Simulation summary

C$_{4}$H$_{12}$CoN$_{2}$O$_{6}$S$_{2}$ (P2$_{1}$/c, #14) | r2SCAN+rVV10 | electron effective mass m$_{e}$* along the a direction: 24 m0
FeTe$_{3}$O$_{7}$Br (P2$_{1}$/c, #14) | r2SCAN+U | effective electron mass in the c direction: 23 m0